DFT results

perovskite SrTiO₃:C (1 C_Ti per 4 f.u.), stress-free, space group P1, pseudocubic axes a ≤ b ≤ c, single domain at 0 K and fixed strain by GGA-PBEsol (remark: the same calculation in r2SCAN+rVV10 missed its lab check; the cell is polar, so this may be a frozen ferroelectric's response; omits the quantum motion that keeps real SrTiO3 non-polar) → min. principal dielectric constant (static) 35.2, middle eigenvalue of the static dielectric tensor 54.3, highest principal value of the static permittivity tensor 98.7
periodic stack of TiO₂ and ZrO₂ (001) layers sharing one rutile lattice, 3 and 1 cation planes in turn, stress-free, space group Imma, the ideal rutile cell's axes a ≤ b, single domain at 0 K and fixed strain by r²SCAN+rVV10 with PBEsol's Born charges and ε∞ (remark: this method missed its lab check; undoped rutile TiO2 comes out much too soft) → min. principal dielectric constant (static) 36.7, middle eigenvalue of the static dielectric tensor 95.7, highest principal value of the static permittivity tensor 265